With DD-PBE0 on HSE06 geometries, we obtain for a Ti_{Hf}-Zr_{Hf} pair in m-HfO₂ (charge -1, spin 1/2, about C1 symmetry, nucleus: Hf with 7 O at 2.04 to 2.29 Å, 3.22 Å from the atom with the most spin) a spin density integrated over the atom's Voronoi cell of 0.001 electrons.
Calculations on Ta_{Si} in 4H-SiC (4H polytype, charge 0, spin 1/2, on the quasi-cubic site of Si, about C1 symmetry, nucleus: Si with 4 C at 1.87 to 1.91 Å, 2.99 Å from the atom with the most spin) with r2SCAN on HSE06 geometries (remark: not fully relaxed) yield a spin density integrated over the atom's Voronoi cell of 0.017 electrons.